Compound & Symmetry & System & Method & Remark & Result \\
\hline
OZn & - & oxygen vacancy paired with zinc-site tin, charge +2, atom: O with 3 Zn at 2.03 to 2.04 Å and 1 Sn at 2.06 Å, 2.1 Å from the defect & PBEsol ΔSCF on r²SCAN geometries & such values missed their lab check & change in oxygen 1s binding energy from its perfect-crystal value 1.08 eV \\
zinc–iodine neutral-atom pair in isolation & - & lowest-energy electronic solution found & scalar-relativistic r²SCAN & - & highest occupied molecular orbital energy at a separation of 1.3 Å -3.71 eV; highest occupied molecular orbital energy at a separation of 1.4 Å -3.99 eV; highest occupied molecular orbital energy at a separation of 1.5 Å -4.22 eV; highest occupied molecular orbital energy at a separation of 1.6 Å -4.42 eV; highest occupied molecular orbital energy at a separation of 1.8 Å -4.77 eV; highest occupied molecular orbital energy at a separation of 2 Å -5.10 eV \\
Cu3Sb surface alloy on Cu(100), confined to the top layer & - & - & DFT (PBEsol) & the added element's arrangement is assumed & work function 4.47 eV \\
β-Si3N4 (0001) surface with NH2 and NH densities of 6.0 and 6.0 nm⁻², respectively & - & reaction N-H* + SiH2I2 → N-SiH2I* + HI (first ligand exchange), 1.50 nm² supercell & r²SCAN+rVV10 & this method missed its lab check on barriers & activation energy from the adsorbed state 0.19 eV; transition state energy with respect to the isolated reactants -0.46 eV; ΔE‡_rev (adsorbed products) 0.56 eV; ΔE‡_overall, largest rise from any state to a subsequent one, desorption step included 0.86 eV \\
bare Ru(0001) slab & - & reacted AlMe3 (split into CH3Al (on Ru) and 2 × CH3 (on Ru)), adsorbate coverage of 0.99 per nm² & r²SCAN on r²SCAN+rVV10 geometries & other products may be lower & work function (WF) of the surface with the adsorbed species 4.29 eV \\
the gas-phase dissociation RuO2(OH)2⁺ → RuO(OH)2 + O⁺ & - & - & ωB97M-V//ωB97X-D3(BJ) & not checked against measurements; a ground state's spin is unsure & dissociation energy at 0 K 7.31 eV \\
near-interfacial V_O defect with one H atom added, a-Al2O3 on a-InGa3Zn2O8 & - & 0.8 Å from interface 2 on the amorphous InGa3Zn2O8 side & hybrid DFT (HSE06) & one site in one model; the passivant doesn't stay bonded at the defect & total spin magnetic moment (q = +3) 0.00 μ_B; nearest-neighbour distance of the H atom (H–O), q = +3 0.979 angstrom; IAO atomic charge of H for the defect in charge state +3 0.39 e \\
In-Ga-Zn oxide (amorphous, 1:1:4 metal atomic ratio) & - & O atom (bonded to 1 In and 3 Zn at 1.94 to 2.22 Å), no defects, quench #1 & HSE06 on r²SCAN geometries & such values missed their lab check; a learned potential made the glass & electric quadrupole coupling constant C_Q of the O-17 nucleus 2.01 MHz \\
IrAl & Pm-3m & Si on Al's site & r²SCAN + defect scattering theory & not checked against measurements & residual resistivity per atomic percent in the dilute limit 1.10 μΩ cm per at.% \\
heterobilayer with PtS2 on top of polar CuInP2S6 & - & √3×√3 overlayer rotated by 30° on a 1×1 polar layer strained to match it, the polar layer's out-of-plane polarization pointing away from PtS2, which sits on the face lacking Cu & optB86b-vdW & not checked against measurements & valence band edge referenced to the upper vacuum level -6.393 eV; conduction band edge E_c relative to the vacuum level on the upper side -5.015 eV \\
potassium–lutetium neutral-atom pair in isolation & - & spin treatment: unrestricted, state: lowest found & scalar-relativistic r²SCAN & - & mean-square total spin ⟨S²⟩ at a distance of 2.2 Å 2.06; mean-square total spin ⟨S²⟩ at a distance of 2.4 Å 2.09; mean-square total spin ⟨S²⟩ at a distance of 2.6 Å 2.11; mean-square total spin ⟨S²⟩ at a distance of 2.8 Å 2.12; mean-square total spin ⟨S²⟩ at a distance of 3 Å 2.14; mean-square total spin ⟨S²⟩ at a distance of 3.25 Å 2.14 \\
AlBr3 adsorbed on W(110) & - & - & r²SCAN+rVV10//rev-vdW-DF2 & the same calculation in rev-vdW-DF2 missed its lab check; a pose with a barely broken bond is lower; some starts fell apart, so it may be short-lived & binding energy to the surface (negative if bound) -3.14 eV; energy of formation from Al(s), HBr(g) and H2(g) -6.26 eV \\